{"formula": "InGaN2", "sg": "R-3m", "xc": "LDA", "formation enthalpy [eV per atom]": -0.33}
{"formula": "BN2Sc", "sg": "P3m1", "xc": "rMS-RPBEl", "volume [A^3/atom]": 10.5}
{"formula": "AgAu", "sg": "R-3m", "xc": "r2SCAN", "DOS within ~0.2 eV of EF [states/eV per atom]": 0.266, "average Fermi velocity [10⁵ m/s]": 13.98, "shear modulus (VRH average) [GPa]": 26.66, "modulus of elasticity (Hill average) [GPa]": 74.84, "energy relative to the I41/amd phase [meV per atom]": 16.16, "Hill-averaged Poisson ratio": 0.404}
{"formula": "I3Y", "case": "two-dimensional structure", "xc": "PBEsol+U", "calculated E_gap [eV]": 1.95}
{"formula": "Sr3Al", "sg": "P4/mmm", "xc": "HSE12s", "incompressibility [GPa]": 17}
{"formula": "PtSe6SnZr", "sg": "P3m1", "case": "+3% biaxial (0001) strain at constant perpendicular cell length", "xc": "LDA", "calculated E_gap [eV]": 0.00}
{"formula": "Ag2F3", "sg": "R-3c", "case": "starting from the R-3c structure", "xc": "r2SCAN", "calculated E_gap [eV]": 0.00}
{"formula": "Hg2Mg3Se5", "sg": "I-4m2", "xc": "PBEsol", "elastic stiffness c13 [GPa]": 43.49, "elastic stiffness c33 [GPa]": 56.20, "elastic stiffness c44 [GPa]": 21.90, "Hill-averaged Poisson ratio": 0.364, "longitudinal wave velocity of the polycrystalline aggregate [km/s]": 3.597, "S-wave velocity of the polycrystalline material [km/s]": 1.662}
{"formula": "Fe2Ni4PdPt", "sg": "P4/mmm", "xc": "EAM (force field)", "incompressibility [GPa]": 163}
{"formula": "AgAl6Cu2Ni", "sg": "P3m1", "xc": "r2SCAN", "elastic stiffness c33 [GPa]": 259.4, "elastic stiffness c44 [GPa]": 60.53, "Hill-averaged Poisson ratio": 0.266, "longitudinal wave velocity of the polycrystalline aggregate [km/s]": 6.411, "S-wave velocity of the polycrystalline material [km/s]": 3.618, "Debye temperature from elastic wave velocities [K]": 486.1}
{"formula": "C3Ge2Pb7", "sg": "Cm", "xc": "optB88-vdW", "remark": "doubtful: it includes the strain energy of another functional's geometry", "formation enthalpy [eV per atom]": 0.75}
{"formula": "C4H7BrClNS2", "sg": "Cc", "xc": "r2SCAN+D3(BJ)", "volume [A^3/atom]": 12.8}
{"formula": "Ca3Cd2Ge4", "sg": "C2/m", "xc": "PBEsol", "DOS within ~0.2 eV of EF [states/eV per atom]": 0.217}
{"formula": "CoMo4Rh", "sg": "F-43m", "xc": "HSE06", "remark": "without LO-TO splitting", "highest optical phonon frequency at Γ [1/cm]": 291}
{"formula": "Fe5GaSn2", "sg": "P4/mmm", "xc": "OFR2", "magnetization M [μ_B/atom]": 1.29}
{"formula": "CuTlSe2", "sg": "P-4m2", "xc": "PBEsol", "elastic stiffness c44 [GPa]": 26.91, "Hill-averaged Poisson ratio": 0.351, "longitudinal wave velocity of the polycrystalline aggregate [km/s]": 3.402, "S-wave velocity of the polycrystalline material [km/s]": 1.631, "Debye temperature from elastic wave velocities [K]": 186.2}